Calculated properties

[PBE0-D3(BJ) on r2SCAN+rVV10 geometries] amorphous silicon nitride with 20 at.% incorporated H (SiN:H, simulated as Si44N62H26), reaction Si-N + H2S → Si-SH + H-N of one molecule with one Si-N bond, at one 1.79 Å bond picked for a low transition state, with the attacked Si bonded to 1 H and 3 N, and the leaving N to 1 H and 2 Si at angles of 119° and 126° to the bond (remark: the glass is a bond-switching model): calculated gamma-point energy gap of the simulation cell before exposure to the molecule = 6.19 eV, calculated zone-center band gap of the supercell with the intact molecule next to the reaction site = 6.07 eV, calculated Γ-point band gap of the cell at the transition state = 5.94 eV, calculated Γ-point band gap of the product supercell = 6.06 eV
[PBE0-D3(BJ) on r2SCAN+rVV10 geometries] amorphous InGaZnO4, reaction Zn-O + H2O → Zn-OH + H-O of one molecule with one Zn-O bond, at one 1.89 Å bond picked as typical, with the attacked Zn bonded to 4 O, and the leaving O to 2 Ga and 1 Zn at angles of 114° and 128° to the bond (remark: a learned potential made the glass; the attacked bond doesn't fully break): calculated Γ-point band gap of the cell at the transition state = 3.30 eV, calculated Γ-point band gap of the product supercell = 3.36 eV
[PBE0-D3(BJ) on r2SCAN+rVV10 geometries] a-SiCN:H with 21 at.% H (modeled as Si46N32C26H28), reaction Si-C + HF → Si-F + H-C of one molecule with one Si-C bond, at one 1.91 Å Si–C linkage selected for a low-energy final state, target Si bonded to 2 N and 2 C, leaving C to 1 H and 3 Si, with Si–C–X angles of 84°, 114° and 122° (remark: the glass is a bond-switching model; this glass's gap and easiest reactions may be those of defects): calculated gamma-point energy gap of the simulation cell before exposure to the molecule = 3.19 eV, calculated zone-center band gap of the supercell with the intact molecule next to the reaction site = 3.16 eV, calculated Γ-point band gap of the cell at the transition state = 3.17 eV, calculated Γ-point band gap of the product supercell = 3.29 eV
[r2SCAN+rVV10] a-SiCN:H with 39 at.% H (modeled as Si36N22C28H54), reaction Si-C + NH3 → Si-NH2 + H-C of one molecule with one Si-C bond, attack on Si bonded to 2 N and 2 C, cleaving one 1.92 Å bond to C that carries 1 H and 3 Si, at 93°, 102° and 146° to that bond, site chosen for low TS energy (remark: the glass is a bond-switching model): calculated gamma-point energy gap of the simulation cell before exposure to the molecule = 3.94 eV, calculated zone-center band gap of the supercell with the intact molecule next to the reaction site = 3.88 eV, calculated Γ-point band gap of the cell at the transition state = 3.52 eV, calculated Γ-point band gap of the product supercell = 3.92 eV